A neutral Si antisite on the Ge site (site 2 of 5) in Ge5Si (P3m1) (24-atom host supercell, Ge-rich regime) was studied in PBEsol, where its formation energy E_f equals -0.11 eV.
Within PBE, a neutral Li interstitial in BaSrHf2O6 (Cmmm) (30-atom simulation cell, with respect to the elemental phases) is found to have a formation energy E_f of 2.53 eV.
A neutral Sb-on-In antisite in CuPt-ordered InGaSb2 (R3m) (28-atom cell, from the pure elements) was studied in SevenNet-0 (machine-learned potential), where its formation energy E_f equals 0.67 eV.
Within PBEsol, a neutral native Cl interstitial in K2WCl6 (Fm-3m) (36-atom simulation cell, with respect to the elemental phases) is found to have a formation energy E_f of 2.93 eV.
Within WC, a neutral Cu interstitial in Si2GeO6 (C2) (54-atom simulation cell, with respect to the elemental phases) (remark: doubtful: it includes the strain energy of another functional's geometry) is found to have a formation energy E_f of 3.51 eV.
Within TPSS, a neutral Si monovacancy in Mn2FeSi (Fm-3m) (32-atom simulation cell, with respect to the elemental phases) (remark: not the ground state; doubtful: it includes the strain energy of another functional's geometry) is found to have a formation energy E_f of 4.33 eV.
A neutral C monovacancy in NbC (F-43m) (32-atom host supercell, C-rich regime) was studied in SevenNet-l3i5 (machine-learned potential), where its formation energy E_f equals 0.05 eV.
Within AM05, a neutral K vacancy in K2AlF5 (P4/mmm) (32-atom cell, from the pure elements) (remark: doubtful: it includes the strain energy of another functional's geometry) is found to have a formation energy E_f of 6.78 eV.
A neutral Pb antisite on the Sb site in PbSb2O3S3 (Cm) (27-atom simulation cell, with respect to the elemental phases) was studied in MACE-MPA-0 (machine-learned potential), where its formation energy E_f equals 1.56 eV.
Within r2SCAN, a neutral In monovacancy in a sheet of BiInSe3 (35-atom simulation cell, with respect to the elemental phases) (remark: doubtful: it includes the strain energy of another functional's geometry) is found to have a formation energy E_f of 4.61 eV.
A neutral Se monovacancy (4-fold site) in CsYCdSe3 (Cmcm) (36-atom simulation cell, with respect to the elemental phases) was studied in MACE-MPA-0+D3(BJ) (machine-learned potential), where its formation energy E_f equals 2.73 eV.
Within PBE, a neutral Te vacancy (site 2 of 3) in Cd5HgS3Te3 (Pm) (24-atom cell, from the pure elements) is found to have a formation energy E_f of 2.26 eV.
Within LDA, a neutral F interstitial in CuAu-ordered InGaP2 (P-4m2) (32-atom simulation cell, with respect to the elemental phases) (remark: doubtful: it includes the strain energy of another functional's geometry) is found to have a formation energy E_f of -1.52 eV.
Within LDA, a neutral Al-on-Ga antisite (4-fold site) in Ga2AlN2As (P3m1) (24-atom cell, from the pure elements) (remark: doubtful: it includes the strain energy of another functional's geometry) is found to have a formation energy E_f of -0.82 eV.
Within SevenNet-0 (machine-learned potential), a neutral Zr monovacancy (site 1 of 2) in NbZr3O8 (Pmm2) (24-atom simulation cell, with respect to the elemental phases) is found to have a formation energy E_f of 8.49 eV.
Within LDA, a neutral Cd vacancy in spinel CdIn2O4 (Fd-3m) (28-atom cell, from the pure elements) (remark: doubtful: it includes the strain energy of another functional's geometry) is found to have a formation energy E_f of 6.17 eV.
Within PET-OMAD-S (machine-learned potential), a neutral Ge monovacancy in W2MoGe2Si4 (Imm2) (27-atom simulation cell, with respect to the elemental phases) is found to have a formation energy E_f of 1.74 eV.
A neutral Bi-on-Zn antisite in KZnBi (P4/nmm) (24-atom cell, from the pure elements) was studied in PET-OMAD-S (machine-learned potential), where its formation energy E_f equals 0.59 eV.
A neutral Ni antisite on the Pt site in Fe6PtNi (P4/mmm) (32-atom simulation cell, with respect to the elemental phases) was studied in r2SCAN (remark: doubtful: it includes the strain energy of another functional's geometry), where its formation energy E_f equals 0.39 eV.
A neutral Si monovacancy (site 1 of 2) in SnSi4Ge5 (Cm) (30-atom simulation cell, with respect to the elemental phases) was studied in PBEsol (remark: doubtful), where its formation energy E_f equals 1.60 eV.
A neutral N monovacancy (next to 2 Al and 2 B) in AlBN2 (Pmc2_1) (64-atom simulation cell, with respect to the elemental phases) was studied in RPBE (remark: doubtful: it includes the strain energy of another functional's geometry), where its formation energy E_f equals 3.95 eV.
A neutral Ga vacancy (site 1 of 2) in InGa3N2As2 (Amm2) (32-atom cell, from the pure elements) was studied in PBE+D3(BJ) (remark: doubtful: it includes the strain energy of another functional's geometry), where its formation energy E_f equals 0.51 eV.
A neutral Ge antisite on the Si site (site 2 of 2) in GeSi3O8 (C2/m) (36-atom simulation cell, with respect to the elemental phases) was studied in PBEsol, where its formation energy E_f equals 3.33 eV.
Within PET-MAD-S 1.6 (machine-learned potential), a neutral Ta monovacancy (site 3 of 3) in TaNbP2 (Cm) (36-atom simulation cell, with respect to the elemental phases) is found to have a formation energy E_f of 3.03 eV.
A neutral Si antisite on the Sn site in Sn3SiGe4 (P-43m) (32-atom simulation cell, with respect to the elemental phases) was studied in PET-OMat-S (machine-learned potential), where its formation energy E_f equals 0.14 eV.
Within LDA, a neutral S monovacancy (site 3 of 3) in CdZn3S3Se (Cm) (32-atom supercell, +1.6% in-plane biaxial strain, (001)-oriented in the ordered crystal's frame, pure-element reservoirs) (remark: doubtful: it includes the strain energy of another functional's geometry) is found to have a formation energy E_f of 3.76 eV.
Within MACE-MPA-0+D3(BJ) (machine-learned potential), a neutral native In interstitial in epsilon-InSe (Se-rich chemical potentials, 32 atoms per supercell, biaxial ε_∥ = +2% in (0001)) is found to have a formation energy E_f of 1.51 eV.
A neutral Ru antisite on the Mo site in MoRuP (P31m) (27-atom simulation cell, with respect to the elemental phases) was studied in PBE, where its formation energy E_f equals -0.02 eV.
Within PBEsol, a neutral Te monovacancy (next to 3 Mo) in WMoSe2Te2 (P3m1) (24-atom simulation cell, with respect to the elemental phases) (remark: doubtful: it includes the strain energy of another functional's geometry) is found to have a formation energy E_f of 2.64 eV.
Within PBEsol, a neutral Co-on-Al antisite (site 2 of 3) in IrCoCu2Al4 (Cmm2) (32-atom cell, from the pure elements) is found to have a formation energy E_f of 2.09 eV.
A neutral Al monovacancy in a sheet of MgAl2H8 (44-atom simulation cell, with respect to the elemental phases) was studied in PBEsol, where its formation energy E_f equals 6.19 eV.
A neutral C interstitial in CoNi3Si8 (Pmmm) (24-atom simulation cell, with respect to the elemental phases) was studied in PBE (remark: doubtful: it includes the strain energy of another functional's geometry), where its formation energy E_f equals 4.12 eV.